Computed values

compound & space group & system & theory & remark & Cd 3d XPS chemical shift relative to the defect-free host [eV] \\
\hline
zinc-blende cadmium(II) telluride & F-43m, no. 216 & bromine dopant on a tellurium site (BrTe), charge +1, atom: Cd with 3 Te at 2.80 Å and 1 Br at 3.02 Å, 3.0 Å from the defect & HSE06 ΔSCF on r2SCAN geometries & such values missed their lab check, which had only other elements & 0.59 \\